Calculated properties

Zr2SnPtS8, ultrathin sheet | LAK | electron affinity: 5.28 eV
Bi2SSeTe, ultrathin sheet, strained +1.5% along both in-plane axes | PBE+D3(BJ) (remark: doubtful) | electron affinity: 4.78 eV